{"compound": "Al-site Zn near the a-Al₂O₃/a-InGaZn₄O₇ interface", "system": "distance to interface 1 = 5.2 Å, in a-Al₂O₃, O coordination number 4", "method": "HSE", "remark": "one site in one model", "net spin moment of the cell at charge -1 [μ_B]": 0.00, "closest-neighbor bond length of the Zn atom, to O, charge state -1 [Å]": 1.917, "Q(Zn) from IAO analysis, charge state -1 [e]": 1.56}
{"compound": "Rh(111) (clean surface)", "system": "C atom (in CH3; bonded to 3 H, and to 2 Rh of the surface; one of 2 alike) of reacted SiMe3(NHSiMe3) (split into C4H13NSi2 (on Rh) and 2 × CH3 (on Rh)), at a coverage of 1.01/nm²", "method": "RPBE ΔSCF on r2SCAN+rVV10 geometries", "remark": "its lab check passed, but had no case like this; other products may be lower", "C 1s core-level binding energy relative to E_F (calibrated against one experimental peak) [eV]": 284.02}
{"compound": "ZnO", "system": "Ag in an interstitial position, most stable configuration on the diffusion path", "method": "GGA-PBEsol", "remark": "a rival form or path lies close; not checked against measurements", "relaxation volume for q = +1, E_F at the VBM [Å3]": 18.9, "relaxation volume of the defect with charge +1, electron chemical potential at the CBM [Å3]": 20.5}
{"compound": "F_O in a-InGaZnO₄ (cooling rate 3 K/ps)", "method": "HSE06 (relaxed in HSE06)", "remark": "a learned potential made the glass; not checked against measurements", "σ(ΔE_rxn) over sites for filling V_O from ½F₂ (q = 0 → +1, E_F = E_C) [eV]": 0.40, "σ(ΔE_rxn) over sites for filling V_O from ½F₂ (q = +2 → +1, E_F = E_C) [eV]": 0.69}
{"compound": "YAG (Y3Al5O12)", "space_group": "Ia-3d", "system": "interstitial Zn", "method": "DD-RSH-CAM", "remark": "a further charge may be stable; a lower state may be missing; this method missed its lab check", "maximum stable charge state [e]": 2, "lowest stable charge state [e]": 0.00}
{"compound": "gas-phase reaction MnCp(vtms)(CO)2 → MnCp(CO)2 + SiMe3(vinyl)", "system": "vtms: vinyltrimethylsilane", "method": "ωB97M(2)//PBE0-D3(BJ)", "remark": "this method missed its lab check; far from the other functionals; a ground state's spin is unsure", "bond dissociation energy at 298 K (as an enthalpy) [kJ mol⁻¹]": 241.5}
{"compound": "C", "space_group": "Fd3̄m", "system": "C self-interstitial, charge +1, spin 1/2, about D2 symmetry, nucleus: C with 3 C at 1.28 to 1.41 Å, part of the defect and with the most spin, mean of 2 alike", "method": "HSE", "principal ¹³C hyperfine coupling constant of smallest magnitude [MHz]": -6.29, "¹³C hyperfine tensor eigenvalue with the second-largest absolute value [MHz]": -11.8, "largest-magnitude principal component of the carbon-13 HFC tensor [MHz]": 121, "core-polarization correction to the ¹³C Fermi-contact hyperfine coupling [MHz]": -49.3}
{"compound": "reaction EtCpH* → (EtCp)* + H* on Al/Ni-terminated NiAl(110)", "system": "EtCpH: 1-ethylcyclopentadiene", "method": "RPBE//rev-vdW-DF2", "remark": "the reactant is unbound in this method, so this means little", "forward barrier E_a,fwd, referenced to the adsorbed reactant [eV]": 0.57}
{"compound": "perovskite-phase BaTiO₃ with 1 yttrium and 1 niobium co-substituted for titanium in every 8 formula units", "system": "lowest-energy config. found, stress = 0, SG Cm", "method": "DD-PBE0 on r2SCAN+rVV10 geometries", "remark": "not checked against measurements", "computed band gap E_g [eV]": 3.83}
{"compound": "clean (1̄11)-oriented monoclinic HfO₂ surface", "system": "Si atom (in C3H9Si; bonded to 3 C, and to O of the surface) of the adsorbed product of the step SiMe3Cl → SiMe3* + Cl*, at a coverage of 0.76/nm²", "method": "r2SCAN ΔSCF on r2SCAN+rVV10 geometries", "remark": "not checked against measurements; the product may have lower forms", "Si 2p3/2 core-level shift with respect to Si bound to 3 C and Cl in gaseous trimethylchlorosilane [eV]": -1.12, "initial-state part of the Si 2p3/2 shift (relative to Si bonded to 3 C and Cl in gaseous SiMe3Cl) [eV]": -0.12, "final-state (screening) part of the Si 2p3/2 shift (relative to Si bonded to 3 C and Cl in gaseous SiMe3Cl) [eV]": -1.00}
{"compound": "O vacancy near the interface of m-HfO₂(001) on a-SiO₂", "system": "distance to interface 1 = 3.4 Å, in a-SiO₂, Si coordination number 2", "method": "HSE", "remark": "one site in one model; a metastable level; this method missed its lab check", "trap level E_t(+2/+1) above E_V of monoclinic HfO₂ [eV]": 2.62, "E_C(m-HfO₂) − E(+2/+1) [eV]": 3.06, "Fermi level above the amorphous SiO₂ VBM at which charge states +2 and +1 have equal formation energy [eV]": 3.17, "E_CBM(a-SiO₂) − ε(+2/+1) [eV]": 4.30, "trap level E_t(+1/0) above E_V of monoclinic HfO₂ [eV]": 1.97, "E_C(m-HfO₂) − E(+1/0) [eV]": 3.71}
{"compound": "free-standing (100) slab of nonpolar orthorhombic (Pbcn) ZrO₂ with 6 cation layers", "system": "indexed with a = 5.0 Å, b = 5.6 Å, c = 5.2 Å, coverage of 2 H₂O per 29 Å² on each surface", "method": "r2SCAN on r2SCAN+rVV10 geometries", "remark": "the same calculation in r2SCAN+rVV10 missed its lab check; the Pbcn crystal isn't quite a minimum", "surface energy per unit area (mean of both faces, relative to the crystal and free H2O at 0 K) [J m-2]": -0.16, "ΔE per adsorbed H₂O with respect to the clean film (negative when adsorption is favored) [eV]": -2.025}
{"compound": "gas-phase dissociative electron attachment e⁻ + ScCl3(NCMe) → ScCl3⁻ + MeCN", "system": "NCMe: acetonitrile", "method": "r2SCAN-D4//ωB97X-D3(BJ)", "remark": "not checked against measurements", "0 K thermochemical limit for the reaction [eV]": -0.45}
{"compound": "gas-phase ion-pair formation e⁻ + MoOCl(OEt) → MoOCl⁻ + OEt⁺ (rearranged) + e⁻", "method": "B2GP-PLYP-D3(BJ)//ωB97X-D3(BJ)", "remark": "not checked against measurements; a ground state's spin is unsure", "0 K thermochemical limit for the reaction [eV]": 9.08}
{"compound": "clean Cu(111) vs. methylated amorphous SiO₂ as a proxy for SiOCH, with Si-CH₃ and OH densities of 2.8 and 1.4 nm⁻²", "system": "initial uptake of bis(ethylcyclopentadienyl)ruthenium after the inhibitor butylphosphonic acid (100 Pa; a layer with a one-molecule gap in each cell wherever it stays, which leaves SiOCH with none), partial pressure of the precursor: 10 Pa", "method": "transition-state theory on r2SCAN+rVV10 (no better than guessing on published processes)", "remark": "this method missed its lab check on sticking probabilities; first steps on ideal surfaces, not a film's selectivity; one patch of a glass that a learned potential made; the slab may have a lower form; this approach missed its lab check on selectivity; uptake on Cu(111) is rough; uptake on SiOCH may be too high", "log10 of the uptake rate ratio of Cu(111) to SiOCH at 250 °C": -5.5, "log10 of the uptake rate ratio of Cu(111) to SiOCH at 350 °C": -5.3}
{"compound": "amorphous In-Ga-Zn-O (In:Ga:Zn = 2:2:1)", "system": "O atom (bonded to 1 In, 2 Ga and 1 Zn at 1.88 to 2.32 Å), pristine structure from quench run 5", "method": "r²SCAN", "remark": "such values missed their lab check; a learned potential made the glass", "¹⁷O quadrupolar coupling constant C_Q [MHz]": 2.67, "quadrupolar asymmetry parameter η_Q": 0.60}
{"compound": "cyclic adsorbate cyclo[C(CH₃)CH₂CH₂CH₂CH₂] on a Pt(111) slab", "method": "rev-vdW-DF2", "shortest adsorbate-to-substrate C–Pt bond distance [Å]": 2.15, "longest carbon-carbon bond length in the adsorbate [Å]": 1.55}
{"compound": "fluorinated α-Al₂O₃ (0001) surface with an F coverage of 10.2 nm⁻²", "system": "ligand transfer F* + AlCl(CH3)2 → CH3* + AlFCl(CH3), which hands CH3 to a top Al atom (originally bonded to 2 O and 2 F), 1.37 nm² supercell", "method": "rev-vdW-DF2//r2SCAN+rVV10", "remark": "not checked against measurements; the starting site has a lower form", "pre-reaction adsorption energy, negative for a bound state [eV]": -1.44, "reaction energy at infinite separation of both reactants and products [eV]": -0.32, "ΔE_rxn (separated reactants → adsorbed products, before desorption) [eV]": -1.19, "desorption energy of the gaseous reaction product [eV]": 0.87}
{"compound": "hydrogen interstitial (H_i) in amorphous Ga₂O₃", "system": "charge: -1, H–Ga bonds: 1.62 Å and 1.96 Å, nearest O to H: 2.41 Å", "method": "r²SCAN", "remark": "a learned potential made the glass; this method's wavenumbers just missed their lab check", "highest H vibrational frequency in the harmonic approximation [cm^-1]": 1729, "Bader charge on H [e]": -0.46}
{"compound": "gaseous CuO2", "system": "name: copper dioxide", "method": "ωB97M-V//ωB97X-D3(BJ)", "remark": "not checked against measurements; the double hybrid and the other functionals disagree; a ground state's spin is unsure", "vertical IE [eV]": 10.76, "vertical electron affinity (VEA) [eV]": 3.33, "EA_ad [eV]": 3.33}
{"compound": "adsorbed tantalum cluster of 3 atoms on clean AlN(101̄0)", "system": "most stable configuration found, no reaction with the surface", "method": "r2SCAN+rVV10", "remark": "this method missed its lab check; rests on an intact structure that is metastable against reacting with the surface; the flat form isn't level", "energy to remove one atom from the cluster as an isolated adatom [eV]": 2.55}
{"compound": "gaseous TeHMe", "system": "name: hydrido(methyl)tellurium", "method": "PBE0-D3(BJ)//ωB97X-D3(BJ)", "remark": "not checked against measurements", "vertical IE [eV]": 8.32, "adiabatic ionisation energy [eV]": 8.30}
{"compound": "amorphous In-Ga oxide (In:Ga = 1:1)", "system": "In atom (neighbours O at 2.14, 2.16, 2.22, 2.22 and 2.32 Å; H at 1.87 Å; nearest metal In at 3.17 Å; 1.87 Å from the defect) at interstitial H (charge -1; as H on metal; nearest metals In at 1.9 Å, In at 2.3 Å, In at 2.7 Å, In at 3.2 Å and Ga at 3.4 Å)", "method": "r²SCAN", "remark": "such values missed their lab check, which had only other elements; a learned potential made the glass; usually not the lowest form at this charge", "¹¹⁵In nuclear quadrupole coupling constant (C_Q) [MHz]": -179, "quadrupolar asymmetry parameter η_Q": 0.12}
{"compound": "β-Si3N4(0001) with 6.0 NH2 and 6.0 NH per nm²", "system": "N atom (in C2H7AlN; bonded to 2 H and Al; accepting 3 H bonds from N) of the adsorbed product of the step N-AlEt2* + NH3 → N-AlEt(NH2)* + C2H6 (earlier: AlEt3 monomer binds at N-H and loses Et as C2H6), coverage 0.67 per nm²", "method": "PBEsol ΔSCF on r2SCAN+rVV10 geometries", "remark": "its lab check passed, but had no case like this; the product may have lower forms", "N 1s core-level binding energy (CLBE, from the surface's pre-adsorption vacuum level, aligned to one measured peak) [eV]": 401.80, "N 1s CLS relative to the substrate component [eV]": 1.25}